Calculated properties

Q: What does RPBE on r2SCAN+rVV10 geometries give for an isolated Mo adatom on free-standing 1H-phase monolayer MoS2 with one S vacancy in the top surface, strained biaxially by +4% (tensile) (remark: the same calculation in r2SCAN+rVV10 missed its lab check)?
A: The binding energy (at its deepest site, against the free atom, positive if bound) is 3.69 eV and the energy relative to an adatom on the pristine sheet (at its deepest site) is -2.59 eV.

Q: What does CCSD(T)//ωB97X-D3(BJ) give for gaseous Sc(OH)3 (name: trihydroxoscandium) (remark: not checked against measurements)?
A: The vertical ionization energy is 10.91 eV, the adiabatic ionization energy is 10.29 eV, the adiabatic electron affinity is 0.20 eV and the anion vertical detachment energy is 0.59 eV.

Task: estimate the r2SCAN-D4//ωB97X-D3(BJ) result for gaseous AlH3(thf) (name: trihydrido(tetrahydrofuran)aluminium) (remark: not checked against measurements; the ion is at best metastable; a dipole-bound anion wouldn't show in this basis).
Answer: adiabatic electron affinity (the anion is in loosely held pieces) -0.27 eV

Task: estimate the scalar-relativistic PBE0 result for an isolated pair of neutral La and Ir atoms (lowest electronic state found, classical scattering by the repulsive part of the potential, by centre-of-mass energy) (remark: not checked against measurements).
Answer: momentum-transfer cross section (at 100 eV) 5.35 Å², momentum-transfer cross section (at 300 eV) 3.71 Å², momentum-transfer cross section (at 1000 eV) 2.23 Å² and momentum-transfer cross section (at 3000 eV) 1.27 Å²

Q: What does B2GP-PLYP-D3(BJ)//ωB97X-D3(BJ) give for the gas-phase ion-pair formation e⁻ + Mo(C6H6)(CO)2 → Mo(CO)2⁻ + C6H6⁺ + e⁻ (remark: not checked against measurements)?
A: The thermochemical threshold energy at 0 K is 11.08 eV.

Task: estimate the r2SCAN+rVV10 result for Au/W2N(001) (single adatom, clean surface, tetragonal β-Mo2N structure type) (remark: this method missed its lab check on barriers; the slab's magnetism may be an artefact; the surface is metastable, as it has a lower form).
Answer: hopping diffusion barrier in the easiest direction 0.842 eV and hopping diffusion barrier in the second easiest direction 0.849 eV

Q: What does HSE06 ΔSCF on r2SCAN+rVV10 geometries give for an O atom (in a molecule with no bond to the surface; bonded to C and Si; accepting an H bond from O) of intact adsorbed (3-aminopropyl)triethoxysilane on (101) surface of α-cristobalite SiO2 with a single-silanol density of 4.9 nm⁻² (at a coverage of 0.61/nm²) (remark: its lab check passed, but had no case like this)?
A: The core-level O 1s binding energy (from the vacuum level of the adsorbate-free surface, calibrated to one measured line) is 537.78 eV and the core-level O 1s binding-energy shift (relative to the substrate's own line) is -0.18 eV.

Task: estimate the optB88-vdW//rev-vdW-DF2 result for NHN(ads) → N2(ads) + H(ads) on the W(110) surface (remark: the same calculation in rev-vdW-DF2 missed its lab check).
Answer: activation barrier from the adsorbed reactant 1.25 eV

Q: What does r2SCAN meta-GGA give for an O atom (bonded to 4 In; 3.94 Å from the defect) at an O vacancy (charge 0; the missing O was bonded to 1 In and 2 Zn; nearest metals In at 1.7 Å, Zn at 1.7 Å, Zn at 2.6 Å, In at 3.5 Å and In at 3.6 Å) in a-In-Zn-O (cation ratio In:Zn = 5:1) (remark: not checked against measurements; a learned potential made the glass; with the core hole its sign may differ)?
A: The initial-state O 1s binding-energy shift (relative to its element's mean in the defect-free film) is -0.22 eV and the initial-state O 1s binding-energy shift (relative to the same atom without the defect) is -0.17 eV.

Task: estimate the RPBE//r2SCAN+rVV10 result for the etch step (*Ge)(*Si)(*SiF)SiF + HF(g) → (*Ge)(*SiF)SiF2 + *SiH (HF breaking the Si-Si back bond; Ge in place of one of the site's Si neighbours) on Si(100)-(2×1), with one F on each dimer atom (1.18 nm² cell) (remark: not checked against measurements).
Answer: adsorption energy before reaction (negative if bound) -0.01 eV and reaction energy (from the separated reactants to the product) -0.31 eV

Task: estimate the RPBE ΔSCF on r2SCAN+rVV10 geometries result for a C atom (in C3H7Cl2Si; bonded to 2 H, C and Si) of reacted Si(nPr)Cl3 (split into C3H7Cl2Si (on Ti) and Cl (on Ti)) on bare TiN(100) surface (at a coverage of 0.86/nm²) (remark: its lab check passed, but had no case like this; other products may be lower; the hole is probably overscreened in this small cell; a charge-transfer final state, so the main line may lie higher).
Answer: core-level C 1s binding energy (from the Fermi level, calibrated to one measured line) 284.54 eV

Q: What does r2SCAN+rVV10 give for polar o-phase ZrO2 (Pca2_1) doped with Y on 6.25% of cation sites, with 1.56% of the O sites vacant for charge compensation and a further 3.12% vacant uncompensated (fully relaxed (zero stress), one Zr30Y2O61 SQS realization, single ferroelectric domain, Voigt axes 1 ∥ long lattice vector and 3 ∥ P counted from fluorite) (remark: not checked against measurements)?
A: The piezoelectric constant d33 is -3.8 pm/V, the piezoelectric constant d31 is -0.6 pm/V, the piezoelectric constant d32 is -2.9 pm/V, the piezoelectric constant d15 is -1.5 pm/V, the piezoelectric constant d24 is 8.9 pm/V and the piezoelectric constant d33,f of a clamped film (along c) is -4.96 pm/V.

Task: estimate the harmonic transition-state theory on RPBE//rev-vdW-DF2 result for C2H2* + O* -> CHC* + OH* on Co (0001).
Answer: log10 of the forward rate constant in s⁻¹ (200 °C, per site at unit coverages) -1.2, log10 of the forward rate constant in s⁻¹ (300 °C, per site at unit coverages) 1.4, log10 of the forward rate constant in s⁻¹ (400 °C, per site at unit coverages) 3.2 and log10 of the backward rate constant in s⁻¹ (300 °C, per site at unit coverages) 6.0

Task: estimate the HSE06 on r2SCAN+rVV10 geometries result for (Y, Ta)-codoped t-ZrO2 (P42/nmc) with dopants on 6.25% and 6.25% of cation sites, respectively (polar-phase (001) in-plane lattice, ε∥ = 0%, this phase in its lowest-energy epitaxial orientation, single quasirandom Zr28Y2Ta2O64 supercell) (remark: the same calculation in r2SCAN+rVV10 missed its lab check).
Answer: energy relative to the polar Pca21 film 25.0 meV per formula unit

Task: estimate the r2SCAN meta-GGA result for MoSi2 (I4/mmm) (C11b structure, in compression along [100], other stresses relaxed) (remark: past the first instability in r2SCAN).
Answer: transverse strain (along [010], at 17% compressive strain) 18.0 % and transverse strain (along [010], at 18% compressive strain) 20.0 %

Task: estimate the r2SCAN-D4//PBE0-D3(BJ) result for the gas-phase reaction Ge(OMe)4 + HF → GeF(OMe)3 + MeOH (remark: not checked against measurements; the barrier from the reactants' complex may be much higher).
Answer: activation enthalpy at 298 K (one step, from separated reactants) 5.5 kJ/mol

Q: What does ωB97M-V/SMD//B3LYP-D4 give for the first transition state in the aqueous oxidation of the Si-Si bond of Si(SiH3)(SnH3)(OH)-SiH3 (a cluster model of SiGeSn) by peracetic acid (3 further explicit waters, etchant at 1 mol/L, multistep oxidation; at this point: Si-O forms and 2 H transfers)?
A: The Si-Si Wiberg bond order (bond to the leaving group) is 0.93, the intrinsic atomic orbital charge on the central Si is 0.62 e, the intrinsic atomic orbital charge on the leaving Si is 0.34 e and the Si-O Wiberg bond order (forming bond) is 0.28.

Q: What does transition-state theory on rev-vdW-DF2//r2SCAN+rVV10 give for the reaction Si2H6(g) → SiH3* + SiH3* (dissociative adsorption; SiH3 goes to the Si atom and SiH3 to the Ge atom) at two neighbouring rebonded atoms at a step's foot (bare Si and bare Ge) on Si(001)-(2×1) with SB steps having rebonded edges and H passivation away from the reaction site (surface cell area 4.73 nm²) (remark: r2SCAN+rVV10 missed its lab check on barriers)?
A: The log10 of the rate of crossing the barrier in s⁻¹ (from the gas at 1 Torr, per free site, 400 °C) is 4.0, the log10 of the rate of crossing the barrier in s⁻¹ (from the gas at 1 Torr, per free site, 600 °C) is 3.6, the log10 of the rate of crossing the barrier in s⁻¹ (from the gas at 1 Torr, per free site, 800 °C) is 3.3, the log10 of the rate of crossing the barrier in s⁻¹ (from the gas at 1 Torr, per free site, 1000 °C) is 3.2, the log10 of the rate constant of crossing the barrier in s⁻¹ (from the adsorbed state, 400 °C) is 9.4 and the log10 of the rate constant of crossing the barrier in s⁻¹ (from the adsorbed state, 600 °C) is 10.1.

Q: What does r2SCAN+rVV10//rev-vdW-DF2 give for the reaction SiF4* → SiF3* + F* on Mo(110) (remark: the same calculation in rev-vdW-DF2 missed its lab check; the saddle is mainly another motion than the bond's breaking)?
A: The activation barrier from the adsorbed reactant is 0.08 eV and the energy of the transition state relative to the gas-phase reactant is -0.24 eV.

Q: What does ωB97X-D3(BJ) give for gaseous GeCl2(OtBu)⁻ (singlet, anion of: (tert-butoxo)dichlorogermanium)?
A: The Ge-Cl distance (center to ligand) is 2.341 Å, the Ge-O distance is 1.822 Å, the Cl-Ge-Cl angle is 96 degrees, the smallest Cl-Ge-O angle is 100 degrees and the largest Cl-Ge-O angle is 101 degrees.

Q: What does r2SCAN + a Boltzmann size-effect model give for B4Ti3 (#71) ((100) single crystal, transport along [010], fully diffuse surface scattering (p = 0)) (remark: not checked against measurements; its bulk resistivity comes from a calculation that missed its lab check)?
A: The thin-film resistivity at 295 K (5 nm thick) is 41.0 μΩ cm, the thin-film resistivity at 295 K (10 nm thick) is 29.5 μΩ cm and the thin-film resistivity at 295 K (20 nm thick) is 23.1 μΩ cm.

Task: estimate the PBE0-D3(BJ) on r2SCAN+rVV10 geometries result for the reaction Si-N + H2S → Si-SH + H-N of one molecule with one Si-N bond in a-SiCN:H with 39 at.% H (modeled as Si36N22C28H54) (one scissile bond of 1.77 Å, selected for a low-energy TS, Si under attack linked to 2 N and 2 C, leaving-group N linked to 1 H and 2 Si at 116° and 118° to the scissile bond) (remark: the glass is a bond-switching model; the highest of 2 saddles; the attacked bond doesn't fully break; a higher saddle may lie on the way).
Answer: calculated gap of the cell at Γ (at the transition state) 4.78 eV

Q: What does LAK on r2SCAN geometries give for an O atom (bonded to 3 In and 1 Zn; 2.84 Å from the defect) at an O vacancy holding one H (charge +1; as H on metal; the missing O was bonded to 3 In and 1 Zn; nearest metals Zn at 2.1 Å, In at 2.1 Å, In at 2.6 Å, In at 3.1 Å and In at 3.2 Å) in a-In-Zn-O (cation ratio In:Zn = 1:2) (remark: such values missed their lab check; a learned potential made the glass)?
A: The quadrupole coupling C_Q of ¹⁷O is -1.77 MHz.

Task: estimate the harmonic transition-state theory on r2SCAN+rVV10//rev-vdW-DF2 result for the reaction cyclo[CH(CH2CH3)CH2CH2CH2CH2]* → cyclo[C(CH2CH3)CH2CH2CH2CH2]* + H* on Ru(10-11) (remark: the same calculation in rev-vdW-DF2 missed its lab check on barriers).
Answer: log10 of the forward rate constant in s⁻¹ (200 °C) 8.4, log10 of the forward rate constant in s⁻¹ (300 °C) 9.0, log10 of the forward rate constant in s⁻¹ (400 °C) 9.4, log10 of the backward rate constant in s⁻¹ (300 °C, per site at unit coverages) 6.0 and log10 of the reaction probability per collision from the gas (300 °C) 0.0

Task: estimate the HISS result for near-interfacial V_O in an amorphous HfO2/InGa3Zn2O8 bilayer, both layers amorphous (z = 2.6 Å into a-InGa3Zn2O8 (z = 0 at interface 2), bonding neighbors: 1 Ga, 1 In, 1 Zn) (remark: one site in one model; a metastable level in HSE06; the glass itself may hold the carrier; the same calculation in HSE06 missed its lab check).
Answer: transition level above valence band of amorphous InGa3Zn2O8 (+1/0) 2.98 eV

Task: estimate the r2SCAN + Boltzmann transport with a constant mean free path result for PdSn (Pnma) (r2SCAN structure, axes b < a < c) (remark: not checked against measurements).
Answer: transverse orbital magnetoresistance Δρ/ρ (averaged over three axes, with field times mean free path at 100 T nm) 1.6 %, transverse orbital magnetoresistance Δρ/ρ (averaged over three axes, with field times mean free path at 1000 T nm) 34 %, longitudinal orbital magnetoresistance Δρ/ρ (averaged over three axes, with field times mean free path at 100 T nm) 0.53 % and longitudinal orbital magnetoresistance Δρ/ρ (averaged over three axes, with field times mean free path at 1000 T nm) 11 %

Q: What does CCSD(T)//ωB97X-D3(BJ) give for the gas-phase dissociative ionization e⁻ + InMe(OEt) → In(OEt) + CH3⁺ + 2 e⁻ (remark: not checked against measurements)?
A: The thermochemical threshold energy at 0 K is 10.40 eV.

Task: estimate the DFT (PBEsol) result for As diffusing interstitially in rutile stannic oxide (#136) (path: the lowest for long-range travel, charge +3) (remark: depends on the cell's size; not checked against measurements).
Answer: migration barrier 1.38 eV

Q: What does HSE06 hybrid DFT give for interstitial B in 4H-SiC (P63mc) (4H polytype, charge +2, spin 1/2, about C3v symmetry, nucleus: Si with 4 C at 1.88 to 1.91 Å, 3.93 Å from the atom with the most spin, mean of 3 alike) (remark: the isotropic part lacks core polarization)?
A: The isotropic ²⁹Si hyperfine coupling a is -6.79 MHz and the axial ²⁹Si hyperfine coupling b (A∥ = a + 2b) is -0.37 MHz.

Q: What does HSE06 hybrid DFT give for CaP2Rh2 (#139) (r²SCAN geometry)?
A: The ballistic conductance per area (across the (001) plane) is 0.382 ×10¹⁵ S/m², the ballistic conductance per area (across the (100) plane) is 0.282 ×10¹⁵ S/m², the ballistic conductance per area (across the (110) plane) is 0.289 ×10¹⁵ S/m², the ballistic conductance per area (across the (101) plane) is 0.297 ×10¹⁵ S/m² and the ballistic conductance per area (across the (111) plane) is 0.296 ×10¹⁵ S/m².

Q: What does transition-state theory on r2SCAN+rVV10 give for the reaction Si-C + HF → Si-F + H-C of one molecule with one Si-C bond in a-SiCN:H with 21 at.% H (modeled as Si46N32C26H28) (for a single site chosen for its low-energy transition state, bond length 2.03 Å, the Si under attack bound to 2 N and 2 C and the departing C to 4 Si, Si–C–Si angles to the bond 112°, 121° and 131°) (remark: not checked against measurements; the glass is a bond-switching model; this glass's gap and easiest reactions may be those of defects; may be several orders of magnitude too high; no tunnelling or back reaction)?
A: The log10 of the rate constant in s⁻¹ (once the molecule is beside the bond, 25 °C) is 9.3 and the log10 of the rate per bond in s⁻¹ (in equilibrium with the gas at 1 bar, 25 °C) is 4.1.

Q: What does r2SCAN ΔSCF on r2SCAN+rVV10 geometries give for a Cl atom (in Cl3Ti; bonded to Ti) of the adsorbed product of the step TiCl4 → TiCl3* + Cl* on clean Rh(111) (at a coverage of 1.01/nm²) (remark: not checked against measurements; the product may have lower forms)?
A: The core-level Cl 2p3/2 binding-energy shift (relative to Cl bonded to Ti in gaseous TiCl4, after adding the adsorbate-free surface's work function) is -2.90 eV, the initial-state part of the Cl 2p3/2 shift (relative to Cl bonded to Ti in gaseous TiCl4, after adding the adsorbate-free surface's work function) is -0.86 eV and the final-state (screening) part of the Cl 2p3/2 shift (relative to Cl bonded to Ti in gaseous TiCl4, after adding the adsorbate-free surface's work function) is -2.04 eV.